compound & symmetry & system & method & remark & result \\
\hline
Ca6AgGa5 intermetallic & Cmmm & neutral native Ca interstitial (Ca_i), 36-atom cell & DFT (r2SCAN) & - & mean density of states in a window of roughly ±0.4 eV centred on EF 0.468 states/eV per atom \\
CaYRh2 intermetallic & P4/mmm & neutral missing Ca atom (v_Ca), 32-atom cell & r2SCAN+rVV10 & - & mean density of states in a window of roughly ±0.4 eV centred on EF 0.452 states/eV per atom \\
Sc4Y2AsS5 & P1 & - & r2SCAN+SOC & - & mean density of states in a window of roughly ±0.4 eV centred on EF 0.475 states/eV per atom; E_mix (ref. Sc6AsS5 and Y6AsS5, both C2/m) 21.16 meV atom⁻¹ \\
titanium niobium carbide Ti3Nb3C2 & Pmm2 & - & MS0 & - & mean density of states in a window of roughly ±0.4 eV centred on EF 0.680 states/eV per atom \\
hafnium tin antimonide Hf5SnSb2 & C2/c & Ge replacing Sn (Ge_Sn), 1 in 4 & DFT-PBEsol & - & mean density of states in a window of roughly ±0.4 eV centred on EF 0.683 states/eV per atom \\
molybdenum vanadium selenide Mo3VSe8 & P-6m2 & neutral missing Mo atom (Va_Mo) (site 1 of 2), 36-atom cell & DFT (r2SCAN) & - & mean density of states in a window of roughly ±0.4 eV centred on EF 0.320 states/eV per atom; electron spin polarization in an energy window around EF -1.01 %; maximum local spin moment 1.101 Bohr magnetons \\
Zr2Ni2Ag & P4/mbm & Cu substituting for Ni, 1 in 12 & DFT-PBEsol & - & mean density of states in a window of roughly ±0.4 eV centred on EF 0.756 states/eV per atom \\
Mn6BGe2 & P31m & neutral Ge vacancy, 27-atom cell & DFT (r2SCAN) & - & mean density of states in a window of roughly ±0.4 eV centred on EF 0.503 states/eV per atom; electron spin polarization in an energy window around EF -35.58 %; net magnetic moment of the simulation cell (spin only) 59.12 Bohr magnetons; maximum local spin moment 3.708 Bohr magnetons \\
magnesium nickel silicide MgNiSi & I4/mmm & Ge replacing Si (Ge_Si), 1 in 10 & DFT (r2SCAN) & - & mean density of states in a window of roughly ±0.4 eV centred on EF 0.494 states/eV per atom \\
CaScBi2 intermetallic & R-3m & - & r2SCAN+rVV10+SOC & - & mean density of states in a window of roughly ±0.4 eV centred on EF 0.492 states/eV per atom \\
Mo3ScCo8 intermetallic & C2 & far pair & DFT (r2SCAN) & doubtful & mean density of states in a window of roughly ±0.4 eV centred on EF 0.821 states/eV per atom; electron spin polarization in an energy window around EF -1.33 %; net magnetic moment of the simulation cell (spin only) 12.36 Bohr magnetons; maximum local spin moment 1.780 Bohr magnetons \\
Ni4Sr2GeSi & P-3m1 & neutral missing Ni atom (v_Ni) (next to 3 Ge and 3 Ni), 32-atom cell & hybrid DFT (HSE06) & - & mean density of states in a window of roughly ±0.4 eV centred on EF 0.414 states/eV per atom \\